Relaxed structures from a DFT study of interstitial O near the interface of Hf0.5Zr0.5O2/SiO2 on Si(001)

They can include metastable forms and reference structures, such as a clean host or a free molecule. Learned potentials proposed many of the starting structures, and made any amorphous part.

A periodic cell (H4Hf17O131Si122Zr16, charge -1, net moment 1 μB), relaxed in r2SCAN:
290
Lattice="10.8885 0 0 0 10.8885 0 1.0861 -0.355 38.0228" pbc="T T T"
O 2.858 2.739 0.169
O 8.323 8.124 0.226
Si 4.033 3.87 0.291
Si 9.462 9.285 0.266
Si 1.592 1.743 0.42
Si 2.007 7.061 0.383
Si 4.115 9.399 0.424
Si 7.204 6.98 0.506
Si 7.511 1.81 0.572
Si 9.188 3.587 0.608
Si 0.246 8.161 1.543
Si 2.832 0.062 1.614
Si 8.487 0.032 1.719
Si 5.678 2.795 1.657
Si 3.03 5.473 1.728
Si 8.315 5.391 1.802
Si 5.639 8.204 1.753
Si 0.104 2.771 1.861
Si 4.279 1.384 2.976
Si 9.794 6.801 2.998
Si 1.539 9.537 2.999
Si 1.567 4.162 3.075
Si 4.349 6.809 3.134
Si 7.042 9.58 3.053
Si 9.789 1.3 3.199
Si 6.935 4.109 3.163
Si 5.634 0.031 4.386
Si 2.935 2.74 4.378
Si 8.355 2.709 4.445
Si 0.22 5.494 4.443
Si 2.918 8.193 4.388
Si 8.412 8.169 4.371
Si 5.652 5.47 4.537
Si 0.265 10.839 4.494
Si 1.615 1.371 5.79
Si 6.989 1.362 5.785
Si 4.26 4.08 5.803
Si 9.741 4.091 5.777
Si 1.577 6.846 5.784
Si 7.067 6.836 5.806
Si 4.293 9.542 5.765
Si 9.746 9.498 5.797
Si 8.371 -0.006 7.114
Si 0.221 2.725 7.133
Si 5.644 2.727 7.141
Si 2.919 5.469 7.135
Si 5.669 8.187 7.139
Si 2.957 0.013 7.162
Si 8.4 5.446 7.166
Si 0.214 8.156 7.166
Si 4.324 1.37 8.524
Si 9.725 1.355 8.479
Si 1.572 4.109 8.49
Si 7.008 4.076 8.502
Si 4.305 6.8 8.495
Si 9.754 6.801 8.538
Si 1.579 9.521 8.504
Si 7.039 9.539 8.502
Si 11.063 -0.03 9.833
Si 2.964 2.776 9.833
Si 5.706 0.013 9.866
Si 8.354 2.698 9.857
Si 5.659 5.436 9.868
Si 11.106 5.432 9.883
Si 2.96 8.167 9.86
Si 8.376 8.167 9.878
Si 1.571 1.373 11.07
Si 9.693 4.076 11.198
Si 1.593 6.803 11.22
Si 7.005 6.803 11.229
Si 4.374 9.517 11.196
Si 7.034 1.343 11.29
Si 4.327 4.087 11.274
Si 9.71 9.525 11.27
Si 2.987 0.075 12.383
Si 11.067 2.644 12.432
Si 8.355 5.45 12.589
Si 2.971 5.489 12.604
Si 5.697 8.162 12.641
Si 11.114 8.157 12.576
Si 8.332 -0.056 12.704
Si 5.685 2.709 12.664
Si 1.537 4.017 13.717
Si 1.689 9.593 13.712
Si 4.286 1.284 13.933
Si 9.791 1.311 13.924
Si 7.029 4.095 14.033
Si 9.749 6.805 13.952
Si 4.271 6.879 14.043
Si 7.012 9.462 14.177
Si 0.565 0.153 15.133
Si 2.628 2.484 15.07
Si 10.957 5.168 15.085
Si 8.742 2.949 15.205
Si 3.279 8.727 15.188
Si 5.088 10.368 15.248
Si 5.862 5.725 15.323
Si 8.253 7.824 15.495
O 1.57 1.353 15.611
O 9.858 4.07 15.674
O 7.063 6.742 15.749
H 0.862 5.793 16.163
O 3.083 3.318 16.381
O 8.195 2.179 16.531
O 11.165 10.156 16.483
H 5.349 -0.086 16.65
O 2.448 8.544 16.615
O 5.152 5.354 16.734
O 8.888 8.046 16.995
Si 1.259 9.285 17.466
Si 2.633 3.346 17.944
O 6.554 3.554 17.959
O 1.117 3.961 18.048
O 10.038 5.864 17.992
Si 7.919 2.684 18.054
Si 5.357 4.624 18.16
Si 9.784 7.45 18.233
O 11.22 8.192 18.202
O 2.699 1.841 18.485
O 9.313 3.408 18.511
O 3.872 4.152 18.631
O 1.972 10.222 18.551
Si 10.561 4.463 18.653
O 7.517 1.443 18.969
O 5.928 5.592 19.32
Si 2.074 0.694 19.424
O 9.047 7.683 19.677
O 0.58 1.226 19.802
O 6.699 10.021 19.971
O 10.845 4.746 20.212
Si 7.579 0.477 20.264
O 9.181 0.185 20.446
O 2.94 0.414 20.737
Si 6.481 5.169 20.798
O 7.974 4.575 20.879
Si 10.444 1 21.019
Si 9.229 7.98 21.281
Hf 6.007 8.711 21.297
O 5.589 4.004 21.487
O 6.498 6.62 21.534
O 7.141 1.182 21.637
O 10.402 8.964 21.592
O 3.21 2.994 21.671
O 3.87 5.752 21.675
O 10.047 2.398 21.802
Zr 9.752 4.473 21.777
O 1.742 7.814 22.036
O 4.216 8.142 22.091
O 7.884 8.568 22.064
Si 4.122 4.201 22.155
O 9.395 6.591 22.161
O 11.209 0.336 22.296
Si 3.017 6.942 22.476
Hf 3.09 1.158 22.569
O 5.602 10.146 22.587
O 2.041 5.463 22.785
Zr 0.836 9.239 23.058
O 2.692 10.063 23.272
O 10.996 4.629 23.395
Zr 7.567 6.667 23.435
Hf 6.642 0.821 23.525
O 4.883 1.755 23.48
O 1.663 2.13 23.56
Hf 10.526 1.683 23.91
O 3.96 4.252 23.862
O 6.421 4.996 23.855
O 8.476 2.044 24.009
O 8.755 5 24.091
Zr 4.446 9.165 24.084
O 3.377 7.135 24.165
O 5.896 7.583 24.173
Hf 1.852 4.049 24.328
O 11.542 7.888 24.643
O 10.704 -0.088 24.779
Zr 10.358 6.138 24.82
O 8.73 7.582 24.869
Hf 5.028 5.885 25.048
O 6.166 10.194 24.954
Zr 7.51 3.638 25.09
O 3.565 0.443 25.201
O 11.036 3.026 25.374
O 6.553 1.724 25.484
Zr 4.464 2.239 25.594
O 1.294 5.558 25.617
O 2.693 3.102 26.02
O 5.586 4.044 26.055
Hf 2.163 7.393 26.079
O 3.696 8.824 26.063
O 6.684 6.315 26.37
O 3.733 6.034 26.58
O 8.611 9.84 26.571
O 9.722 6.064 26.691
Zr 6.79 -0.175 26.806
Hf 10.53 10.526 26.801
Hf 8.261 7.667 26.863
O 1.238 9.169 26.925
O 1.452 0.832 27.028
O 7.984 3.79 27.003
Zr 3.04 10.544 26.973
O 9.921 1.521 27.184
Hf 0.92 2.762 27.255
O 4.73 0.993 27.381
O 6.521 8.857 27.639
Zr 6.465 4.969 27.96
O 1.89 6.951 28.13
O 9.911 7.976 28.134
O 7.261 1.205 28.24
O 10.367 3.99 28.301
O 2.207 3.829 28.45
Hf 8.862 2.569 28.481
O 4.856 3.768 28.601
Zr 3.334 5.534 28.59
O 7.974 6.233 28.642
Hf 9.905 5.919 28.843
O 5.178 6.485 28.926
O 10.588 10.387 28.938
O 2.738 9.724 28.986
Zr 11.678 8.572 29.053
Zr 5.562 1.949 29.227
O 0.872 1.929 29.488
O 7.258 3.515 29.496
Hf 5.763 8.386 29.47
O 5.372 10.497 29.695
O 3.698 1.531 29.968
O 11.033 6.978 30.222
Hf 2.336 3.001 30.306
O 9.206 1.914 30.387
O 2.883 5.151 30.501
O 7.364 8.247 30.481
Hf 3.583 10.393 30.599
Zr 10.85 0.525 30.669
O 9.506 4.71 30.845
O 4.417 8.515 31.011
O 11.759 9.403 30.996
O 5.811 2.532 31.342
Zr 7.876 3.274 31.494
O 1.954 0.892 31.706
O 1.02 3.721 31.757
Si 7.683 8.457 32.046
Si 10.544 4.54 32.057
O 3.47 3.394 32.188
O 7.051 4.993 32.18
Hf 11.133 7.899 32.222
O 9.143 7.904 32.33
O 9.852 0.149 32.41
O 2.367 7.256 32.366
O 7.426 10.007 32.412
Si 4.81 2.626 32.617
Zr 2.481 5.215 32.566
O 11.188 5.852 32.735
O 7.764 1.755 32.777
O 3.195 9.87 32.808
O 6.484 7.647 32.885
Si 8.376 0.29 33.033
O 4.255 1.149 33.031
Hf 4.038 7.994 33.044
Si 2.74 0.508 33.091
O 4.713 5.991 33.077
O 9.746 3.626 33.18
Si 6.359 5.994 33.204
O 5.422 3.354 33.951
O 11.19 8.744 34.033
O 1.914 0.811 34.416
O 2.408 5.243 34.544
O 7.177 5.874 34.618
O 8.231 0.089 34.66
Si 9.97 3.469 34.826
O 3.399 7.668 34.929
O 11.494 2.914 35.184
O 8.784 2.538 35.38
O 9.628 4.939 35.401
O 9.25 7.497 35.361
Si 1.943 1.986 35.536
O 3.47 2.58 35.45
Si 5.097 2.836 35.469
Si 2.432 6.506 35.546
Si 10.748 8.172 35.457
O 6.183 1.612 35.643
Si 8.478 6.089 35.571
Si 7.794 1.275 35.66
O 11.816 7.029 35.872
O 5.427 3.845 36.718
O 10.788 9.266 36.7
O 1.857 1.292 37.007
O 2.87 5.918 37.007
O 7.857 6.02 37.078
O 8.141 0.802 37.163
H 5.854 9.611 37.238
H 10.773 3.663 37.312
O 4.119 7.906 37.985

A periodic cell (H4Hf17O131Si122Zr16), relaxed in r2SCAN:
290
Lattice="10.8885 0 0 0 10.8885 0 1.0861 -0.355 38.0228" pbc="T T T"
O 2.858 2.746 0.137
O 8.322 8.127 0.193
Si 4.039 3.869 0.288
Si 9.467 9.281 0.266
Si 1.6 1.744 0.417
Si 2.012 7.062 0.388
Si 4.109 9.402 0.418
Si 7.21 6.98 0.496
Si 7.518 1.81 0.573
Si 9.188 3.591 0.602
Si 0.246 8.16 1.545
Si 2.833 0.066 1.614
Si 8.49 0.032 1.718
Si 5.679 2.794 1.652
Si 3.036 5.475 1.726
Si 5.639 8.206 1.739
Si 8.317 5.397 1.798
Si 0.107 2.777 1.851
Si 4.274 1.393 2.977
Si 9.788 6.808 3.001
Si 1.533 9.546 2.999
Si 7.036 9.586 3.046
Si 1.563 4.171 3.072
Si 4.348 6.819 3.131
Si 9.788 1.31 3.195
Si 6.93 4.118 3.158
Si 5.63 0.04 4.384
Si 8.35 2.72 4.441
Si 2.93 2.753 4.378
Si 0.216 5.503 4.442
Si 2.914 8.204 4.386
Si 8.404 8.18 4.37
Si 0.259 -0.038 4.495
Si 5.649 5.481 4.535
Si 1.606 1.387 5.791
Si 6.979 1.379 5.783
Si 4.25 4.098 5.803
Si 9.732 4.107 5.777
Si 1.568 6.862 5.784
Si 7.057 6.852 5.808
Si 9.733 9.514 5.797
Si 4.283 9.558 5.765
Si 8.359 0.014 7.115
Si 0.21 2.743 7.134
Si 5.633 2.745 7.141
Si 2.907 5.487 7.137
Si 5.658 8.206 7.14
Si 2.948 0.032 7.163
Si 8.39 5.465 7.166
Si 11.091 8.174 7.165
Si 4.307 1.397 8.528
Si 9.711 1.378 8.481
Si 1.556 4.131 8.493
Si 6.994 4.098 8.501
Si 4.288 6.826 8.496
Si 9.741 6.823 8.541
Si 1.563 9.546 8.503
Si 7.022 9.566 8.505
Si 11.049 -0.004 9.837
Si 2.942 2.799 9.842
Si 5.687 0.043 9.871
Si 8.341 2.724 9.859
Si 5.641 5.461 9.864
Si 11.091 5.455 9.89
Si 2.941 8.196 9.862
Si 8.362 8.197 9.877
Si 1.546 1.401 11.088
Si 9.677 4.099 11.207
Si 1.573 6.835 11.224
Si 6.983 6.836 11.218
Si 4.342 9.558 11.199
Si 7.017 1.377 11.294
Si 4.306 4.119 11.275
Si 9.695 9.555 11.274
Si 2.957 0.108 12.41
Si 11.042 2.668 12.46
Si 2.953 5.526 12.609
Si 8.332 5.487 12.576
Si 5.671 8.201 12.622
Si 11.094 8.185 12.585
Si 8.316 -0.02 12.707
Si 5.665 2.747 12.666
Si 1.517 4.06 13.729
Si 1.655 9.621 13.743
Si 4.267 1.333 13.947
Si 9.712 6.837 13.949
Si 9.755 1.34 13.964
Si 7.002 4.152 14.024
Si 4.251 6.934 14.034
Si 6.979 9.498 14.154
Si 2.604 2.53 15.087
Si 10.921 5.203 15.085
Si 0.542 0.186 15.171
Si 8.691 3.001 15.213
Si 3.269 8.775 15.206
Si 5.075 10.412 15.247
Si 5.836 5.787 15.316
Si 8.211 7.876 15.472
O 1.547 1.396 15.603
O 9.829 4.1 15.688
O 7.037 6.786 15.807
H 0.833 5.832 16.158
O 8.065 2.276 16.537
O 3.005 3.307 16.454
O 11.217 10.253 16.576
H 5.353 -0.056 16.651
O 5.05 5.396 16.69
O 2.477 8.608 16.662
O 8.891 8.199 16.939
Si 1.312 9.36 17.531
O 9.962 5.998 17.914
Si 2.491 3.401 17.988
O 6.38 3.609 18.015
Si 7.776 2.785 18.05
O 0.973 4.017 18.057
Si 5.198 4.705 18.134
Si 9.764 7.587 18.179
O 11.227 8.278 18.236
O 9.131 3.588 18.474
O 3.715 4.262 18.648
Si 10.421 4.592 18.607
O 2.074 10.246 18.65
O 2.547 1.95 18.67
O 7.406 1.527 18.974
O 5.752 5.715 19.278
Si 1.992 0.715 19.543
O 9.002 7.847 19.613
O 11.321 1.012 19.825
O 6.439 10.094 19.929
Si 7.425 0.494 20.204
O 10.663 4.934 20.161
O 8.973 0.005 20.342
Si 6.235 5.314 20.77
O 2.823 0.576 20.923
Si 10.131 1.006 20.9
O 7.683 4.671 20.968
O 9.501 2.466 21.117
Si 9.16 8.092 21.212
Hf 5.89 8.862 21.338
O 5.212 4.223 21.438
O 6.252 6.754 21.525
O 7.029 1.127 21.636
Zr 9.549 4.388 21.645
O 10.338 9.039 21.653
O 3.17 5.763 21.762
O 9.261 6.659 22.027
O 4.055 8.259 21.95
O 7.787 8.664 22.009
O 2.874 3.107 22.277
Si 3.853 4.381 22.26
O 1.461 7.674 22.3
O 10.738 0.557 22.363
Si 2.947 7.195 22.465
O 5.257 10.358 22.627
Hf 3.212 1 22.811
O 11.097 3.494 22.809
O 11.417 4.909 23.104
Zr 11.519 9.288 23.214
Zr 7.593 6.685 23.313
O 2.531 9.973 23.357
Hf 6.617 0.851 23.544
O 4.951 1.967 23.645
O 6.502 5.046 23.849
O 1.707 1.659 23.928
O 8.482 2.033 23.947
O 3.858 4.598 23.919
O 8.923 4.89 23.898
Hf 10.496 1.584 24.099
O 3.329 7.212 24.127
O 5.863 7.635 24.09
Zr 4.424 9.205 24.204
Hf 1.894 3.728 24.261
Zr 10.411 6.048 24.824
O 8.708 7.459 24.84
O 11.441 7.87 24.774
O 10.667 10.626 24.824
O 6.337 10.143 24.877
Zr 7.566 3.641 25.029
Hf 5.056 5.939 25.031
O 3.813 0.277 25.145
O 11.067 3.148 25.39
O 1.416 5.502 25.456
O 6.671 1.679 25.563
Zr 4.611 2.208 25.78
O 2.771 3.016 25.99
O 5.64 4.028 25.96
Hf 2.163 7.308 26.073
O 3.738 8.742 26.131
O 6.714 6.29 26.378
O 3.788 6.021 26.573
O 8.662 9.742 26.594
O 9.787 5.989 26.676
Zr 6.861 -0.242 26.779
O 1.501 0.776 26.939
O 8.041 3.752 26.947
Hf 8.306 7.595 26.857
Hf 10.564 10.422 26.873
O 1.305 9.119 26.962
Zr 3.068 10.463 26.995
O 9.968 1.466 27.085
Hf 0.982 2.714 27.27
O 4.782 0.876 27.41
O 6.542 8.805 27.623
Zr 6.527 4.918 27.932
O 1.91 6.856 28.121
O 9.988 7.917 28.115
O 7.33 1.125 28.236
O 10.423 3.925 28.286
Hf 8.908 2.502 28.444
O 2.286 3.761 28.422
O 4.942 3.642 28.48
Zr 3.392 5.478 28.575
O 8.042 6.178 28.616
Hf 9.972 5.859 28.851
O 5.243 6.402 28.927
O 2.807 9.695 28.981
O 10.631 10.335 28.953
Zr 0.852 8.505 29.077
Zr 5.648 1.869 29.267
O 0.943 1.865 29.433
O 7.33 3.461 29.464
Hf 5.804 8.331 29.466
O 5.451 10.469 29.736
O 3.761 1.495 29.958
O 11.093 6.923 30.22
O 9.284 1.881 30.345
Hf 2.386 2.95 30.307
O 2.95 5.081 30.474
O 7.41 8.194 30.46
Hf 3.652 10.36 30.613
Zr 10.908 0.491 30.684
O 9.563 4.688 30.815
O 4.451 8.467 30.984
O 0.917 9.361 30.996
O 5.855 2.528 31.325
Zr 7.938 3.254 31.485
O 2 0.867 31.688
O 1.058 3.684 31.728
Si 10.591 4.512 32.041
Si 7.731 8.411 32.028
O 3.504 3.349 32.182
O 7.094 4.963 32.153
Hf 11.182 7.865 32.247
O 2.416 7.216 32.348
O 9.192 7.854 32.3
O 9.898 0.125 32.399
O 7.486 9.963 32.385
Si 4.856 2.597 32.612
Zr 2.532 5.177 32.571
O 7.805 1.712 32.718
O 11.241 5.814 32.727
O 3.238 9.838 32.783
O 6.524 7.609 32.86
Si 8.414 0.255 33.022
O 4.309 1.105 32.987
Hf 4.082 7.955 33.047
Si 2.787 0.479 33.083
O 9.771 3.6 33.145
O 4.753 5.953 33.053
Si 6.401 5.955 33.189
O 5.462 3.329 33.938
O 11.215 8.734 34.026
O 1.955 0.784 34.397
O 2.452 5.221 34.532
O 8.248 0.071 34.641
O 7.213 5.839 34.597
Si 9.996 3.445 34.807
O 3.432 7.637 34.907
O 11.522 2.887 35.14
O 8.8 2.515 35.331
O 9.277 7.475 35.331
O 3.498 2.558 35.409
O 9.659 4.919 35.365
Si 1.971 1.964 35.523
Si 5.124 2.818 35.468
Si 2.46 6.483 35.547
Si 10.768 8.158 35.458
O 6.206 1.59 35.623
Si 8.509 6.067 35.563
Si 7.816 1.256 35.653
O 11.84 7.006 35.833
O 5.446 3.833 36.705
O 10.814 9.248 36.691
O 1.876 1.281 36.988
O 2.887 5.908 37.005
O 8.172 0.799 37.15
O 7.885 6.002 37.061
H 5.841 9.617 37.227
H 10.757 3.653 37.293
O 4.109 7.913 37.967

A periodic cell (H4Hf17O131Si122Zr16), relaxed in r2SCAN:
290
Lattice="10.8885 0 0 0 10.8885 0 1.0861 -0.355 38.0228" pbc="T T T"
O 2.852 2.737 0.142
O 8.316 8.119 0.195
Si 4.034 3.86 0.289
Si 9.464 9.271 0.26
Si 1.596 1.733 0.42
Si 2.009 7.051 0.382
Si 4.105 9.391 0.409
Si 7.21 6.968 0.5
Si 7.518 1.801 0.563
Si 9.188 3.585 0.595
Si 0.246 8.154 1.54
Si 2.833 0.057 1.611
Si 5.68 2.787 1.646
Si 8.491 0.027 1.712
Si 3.036 5.47 1.725
Si 5.636 8.201 1.733
Si 0.105 2.773 1.848
Si 8.319 5.389 1.799
Si 4.274 1.388 2.971
Si 9.789 6.805 2.997
Si 1.531 9.541 2.995
Si 7.034 9.583 3.038
Si 1.561 4.169 3.068
Si 4.347 6.817 3.127
Si 9.786 1.307 3.191
Si 6.929 4.112 3.154
Si 5.632 0.039 4.378
Si 8.35 2.718 4.438
Si 2.93 2.751 4.37
Si 0.217 5.503 4.439
Si 2.914 8.203 4.383
Si 8.404 8.18 4.363
Si 0.26 -0.038 4.489
Si 5.649 5.48 4.53
Si 1.606 1.39 5.784
Si 6.979 1.379 5.779
Si 4.249 4.099 5.796
Si 9.732 4.108 5.772
Si 1.568 6.863 5.78
Si 7.058 6.854 5.8
Si 9.732 9.515 5.79
Si 4.284 9.56 5.759
Si 8.36 0.015 7.109
Si 0.213 2.747 7.128
Si 5.633 2.749 7.133
Si 2.909 5.49 7.131
Si 5.661 8.21 7.133
Si 2.951 0.038 7.156
Si 8.392 5.47 7.16
Si 11.091 8.179 7.159
Si 4.309 1.405 8.522
Si 9.713 1.383 8.471
Si 1.557 4.138 8.489
Si 6.994 4.106 8.493
Si 4.289 6.832 8.487
Si 9.74 6.831 8.535
Si 1.564 9.553 8.494
Si 7.023 9.57 8.501
Si 11.052 0.005 9.828
Si 8.343 2.732 9.846
Si 2.947 2.809 9.837
Si 2.945 8.206 9.85
Si 5.689 0.053 9.865
Si 5.642 5.47 9.857
Si 11.093 5.467 9.884
Si 8.363 8.203 9.875
Si 1.55 1.41 11.078
Si 9.675 4.11 11.194
Si 6.979 6.844 11.216
Si 1.579 6.85 11.214
Si 4.342 9.568 11.19
Si 7.022 1.39 11.284
Si 4.308 4.134 11.271
Si 9.7 9.567 11.266
Si 2.958 0.116 12.404
Si 11.048 2.686 12.442
Si 2.957 5.548 12.604
Si 8.327 5.489 12.568
Si 5.67 8.217 12.618
Si 11.104 8.204 12.577
Si 8.325 -0.004 12.695
Si 5.671 2.761 12.656
Si 1.517 4.08 13.714
Si 1.656 9.641 13.752
Si 4.272 1.347 13.93
Si 9.768 1.361 13.944
Si 9.717 6.847 13.92
Si 6.999 4.16 14.03
Si 4.245 6.962 14.038
Si 6.987 9.518 14.142
Si 2.62 2.558 15.063
Si 10.918 5.22 15.071
Si 0.551 0.225 15.172
Si 8.701 3.006 15.203
Si 3.272 8.811 15.223
Si 5.087 10.437 15.241
Si 5.838 5.816 15.305
Si 8.228 7.891 15.439
O 1.563 1.433 15.605
O 9.824 4.122 15.684
O 7.056 6.804 15.773
H 0.813 5.862 16.149
O 3.051 3.368 16.404
O 8.119 2.245 16.53
H 5.369 -0.022 16.641
O 11.21 10.303 16.581
O 5.066 5.474 16.699
O 2.49 8.689 16.693
O 8.918 8.191 16.905
Si 1.298 9.416 17.548
Si 2.55 3.449 17.942
O 6.426 3.641 17.898
Si 7.808 2.807 18.02
O 1.024 4.05 18.017
O 9.987 6.014 17.987
Si 5.257 4.738 18.116
Si 9.764 7.613 18.174
O 11.222 8.314 18.234
O 9.181 3.568 18.464
O 2.63 1.979 18.585
O 3.77 4.297 18.626
Si 10.464 4.577 18.597
O 2.004 10.313 18.697
O 7.416 1.627 19.026
O 5.868 5.693 19.271
Si 2.052 0.818 19.533
O 8.954 7.93 19.572
O 11.415 1.271 19.869
O 6.558 10.202 19.973
O 10.712 4.793 20.168
Si 7.492 0.628 20.279
O 9.079 0.258 20.411
Si 6.334 5.324 20.781
O 2.922 0.671 20.885
Si 10.332 1.065 21.027
O 7.77 4.621 20.987
Si 9.106 8.135 21.179
Hf 5.935 8.94 21.327
O 5.26 4.272 21.436
O 6.324 6.798 21.484
O 10.322 9.005 21.628
O 7.085 1.255 21.702
O 3.231 5.849 21.698
O 9.942 2.454 21.812
Zr 9.647 4.56 21.752
O 9.13 6.688 21.935
O 4.129 8.33 21.965
O 7.793 8.757 22.036
O 1.563 7.845 22.137
O 2.884 3.208 22.248
Si 3.884 4.464 22.226
O 11.007 0.357 22.333
Si 2.996 7.269 22.416
O 5.288 10.435 22.618
O 11.328 5.568 22.75
Hf 3.247 1.091 22.792
Zr 0.668 9.318 23.151
Zr 7.565 6.764 23.347
O 11.124 4.258 23.4
O 2.579 10.067 23.377
Hf 6.576 0.929 23.601
O 4.931 2.033 23.694
O 1.671 1.797 23.789
O 6.453 5.125 23.808
Hf 10.477 1.66 23.913
O 3.862 4.704 23.882
O 8.831 4.998 23.911
O 8.424 2.096 24.032
O 3.306 7.268 24.088
O 5.853 7.696 24.11
Zr 4.422 9.282 24.196
Hf 2.03 3.756 24.348
O 11.466 7.877 24.71
O 10.607 -0.137 24.781
Zr 10.426 6.043 24.775
O 8.741 7.495 24.844
O 6.33 10.171 24.885
Zr 7.523 3.704 25.011
Hf 5.045 6.003 25.025
O 3.825 0.336 25.238
O 11.083 2.986 25.406
O 1.415 5.484 25.42
O 6.632 1.684 25.652
O 5.623 4.088 25.897
O 2.788 2.987 26.025
Hf 2.134 7.333 26.021
Zr 4.674 2.219 26.082
O 3.719 8.723 26.106
O 6.721 6.27 26.361
O 3.744 6.017 26.563
O 8.676 9.703 26.605
O 9.815 6.004 26.676
Hf 10.558 10.459 26.811
Zr 6.861 10.599 26.799
O 8.02 3.739 26.941
Hf 8.32 7.564 26.859
O 1.259 9.1 26.939
O 1.514 0.753 26.97
Zr 3.064 10.42 27.007
O 9.98 1.456 27.199
Hf 0.95 2.671 27.282
O 4.855 0.638 27.508
O 6.535 8.755 27.653
Zr 6.484 4.845 27.889
O 5.038 3.232 28.145
O 1.825 6.848 28.084
O 9.918 7.882 28.192
O 7.387 1.037 28.279
O 10.42 3.916 28.296
O 2.319 3.733 28.422
Hf 8.88 2.513 28.464
Zr 3.259 5.522 28.555
O 8.001 6.099 28.599
Hf 9.941 5.84 28.862
O 5.188 6.283 28.908
O 10.621 10.321 28.938
O 2.797 9.617 28.982
Zr 11.68 8.506 29.074
Zr 5.698 1.688 29.326
O 0.947 1.848 29.452
O 7.266 3.424 29.483
Hf 5.781 8.233 29.472
O 5.464 10.384 29.836
O 3.756 1.422 29.963
O 11.1 6.891 30.23
Hf 2.403 2.905 30.314
O 9.276 1.887 30.361
O 2.996 5.029 30.473
O 7.372 8.098 30.484
Hf 3.619 10.29 30.622
Zr 10.886 0.474 30.674
O 9.532 4.672 30.82
O 4.409 8.374 30.971
O 0.895 9.34 30.997
O 5.82 2.507 31.341
Zr 7.91 3.237 31.494
O 1.992 0.83 31.699
O 1.047 3.674 31.697
Si 10.574 4.484 32.032
Si 7.711 8.367 32.041
O 3.469 3.298 32.215
O 7.082 4.946 32.169
Hf 11.169 7.831 32.242
O 9.176 7.819 32.308
O 9.879 0.102 32.393
O 2.396 7.178 32.356
O 7.475 9.927 32.369
Si 4.834 2.563 32.635
Zr 2.509 5.143 32.57
O 7.777 1.678 32.709
O 11.221 5.78 32.733
O 3.236 9.801 32.779
O 6.503 7.585 32.893
Si 8.394 0.224 33.013
O 4.303 1.07 33.022
Si 2.781 0.444 33.09
O 9.766 3.562 33.138
O 4.739 5.917 33.068
Hf 4.071 7.913 33.05
Si 6.384 5.926 33.211
O 5.451 3.306 33.949
O 11.206 8.703 34.023
O 1.951 0.743 34.409
O 2.436 5.19 34.531
O 8.222 0.041 34.633
O 7.198 5.807 34.616
Si 9.988 3.413 34.799
O 3.416 7.608 34.909
O 11.513 2.853 35.137
O 8.79 2.485 35.321
O 9.268 7.446 35.333
O 3.487 2.533 35.418
O 9.65 4.887 35.359
Si 1.963 1.933 35.525
Si 5.113 2.796 35.477
Si 2.445 6.452 35.546
Si 10.759 8.131 35.455
Si 7.805 1.229 35.649
O 6.195 1.568 35.635
Si 8.504 6.037 35.569
O 11.826 6.976 35.837
O 5.438 3.819 36.706
O 10.807 9.228 36.683
O 1.867 1.26 36.996
O 2.879 5.887 37.006
O 8.171 0.777 37.146
O 7.89 5.975 37.071
H 5.835 9.607 37.219
H 10.76 3.653 37.289
O 4.106 7.901 37.958
